DFT results

Calculations on H2 adsorbed on non-crystalline HfO2 with 6.7 OH nm⁻², on which O-H* + MoO2Br2 → O-MoO2Br* + HBr has taken place (lateral cell area: 1.19 nm²) with transition-state theory on rev-vdW-DF2//r²SCAN+rVV10 (remark: not checked against measurements; one patch of a glass that a learned potential made) yield an activation energy for molecular desorption from the Arrhenius equation at 250 °C of 0.02 eV, a base-10 logarithm of the rate constant for desorption of the intact molecule in s⁻¹ at 150 °C of 12.8, a base-10 logarithm of the rate constant for desorption of the intact molecule in s⁻¹ at 250 °C of 12.9, a base-10 logarithm of the rate constant for desorption of the intact molecule in s⁻¹ at 350 °C of 12.9 and a base-10 logarithm of the rate constant for desorption of the intact molecule in s⁻¹ at 450 °C of 12.9.

With transition-state theory on HSE06-D3(BJ)//r²SCAN+rVV10, we obtain for MoCl5 adsorbed on OCH3-terminated α-cristobalite SiO2(101) (4.9 OCH3/nm²) (lateral cell area: 1.63 nm²) (remark: not checked against measurements) an activation energy for molecular desorption from the Arrhenius equation at 250 °C of 0.71 eV, a base-10 logarithm of the rate constant for desorption of the intact molecule in s⁻¹ at 150 °C of 9.2, a base-10 logarithm of the rate constant for desorption of the intact molecule in s⁻¹ at 250 °C of 10.8, a base-10 logarithm of the rate constant for desorption of the intact molecule in s⁻¹ at 350 °C of 11.9 and a base-10 logarithm of the rate constant for desorption of the intact molecule in s⁻¹ at 450 °C of 12.7.

Calculations on bis(ethylcyclopentadienyl)ruthenium adsorbed on a full inhibitor layer of 1,3-diisopropylimidazol-2-ylidene (bound by IiPr → C9H15N2* + ½ H2; 1.9 per nm²), less one molecule per cell, on clean ruthenium (0001) surface (lateral cell area: 1.57 nm²) with transition-state theory on r²SCAN+rVV10 (remark: not checked against measurements; with estimated vibrations) yield an activation energy for molecular desorption from the Arrhenius equation at 250 °C of 1.06 eV, a log10 of the frequency factor for molecular desorption in s⁻¹ at 250 °C of 18.5, a base-10 logarithm of the rate constant for desorption of the intact molecule in s⁻¹ at 150 °C of 5.8, a base-10 logarithm of the rate constant for desorption of the intact molecule in s⁻¹ at 250 °C of 8.3 and a base-10 logarithm of the rate constant for desorption of the intact molecule in s⁻¹ at 350 °C of 9.9.

With transition-state theory on r²SCAN+rVV10, we obtain for H2O adsorbed on a full inhibitor layer of trimethoxy(phenyl)silane (bound by SiPh(OMe)3 → SiC9H13O3* + ½ H2; 1.3 per nm²) on clean tungsten (110) surface (lateral cell area: 1.48 nm²) (remark: this method missed its lab check on layers' densities and losses; includes a rearrangement of the surface; some of the layer's molecules broke further as it was packed) an activation energy for molecular desorption from the Arrhenius equation at 250 °C of 0.81 eV, a log10 of the frequency factor for molecular desorption in s⁻¹ at 250 °C of 16.3, a base-10 logarithm of the rate constant for desorption of the intact molecule in s⁻¹ at 150 °C of 6.6, a base-10 logarithm of the rate constant for desorption of the intact molecule in s⁻¹ at 250 °C of 8.5, a base-10 logarithm of the rate constant for desorption of the intact molecule in s⁻¹ at 350 °C of 9.7 and a base-10 logarithm of the rate constant for desorption of the intact molecule in s⁻¹ at 450 °C of 10.6.